{"compound": "SrNbO2", "space_group": "C2/m", "system": "on the lattice of SrVO2", "method": "DFT (PBEsol)", "mean density of states in a window of roughly ±0.4 eV centred on EF [states/eV per atom]": 0.483, "highest phonon frequency at q = 0 for the cell used in the calculation [cm⁻¹]": 483.4}